Computed values

Compound	Space group	System	Theory	Result
Sn4Ge2SeTe5	P3m1	-3% biaxial strain in the (0001) plane	DFT (PBE)	lattice parameter a 4.237 Å; c 22.94 Å; D_calc 6.223 g/cc; ⟨dNN⟩ 2.933 Å; shortest Sn nearest-neighbour distance 2.857 Å; distance from tin to the furthest atom in its first coordination sphere 3.386 Å
AuMnSi (gold manganese silicide)	F-43m	-	PET-OMat-S (machine-learned potential)	lowest optical-branch frequency at the BZ center (negative for an imaginary mode) 191.9 cm-1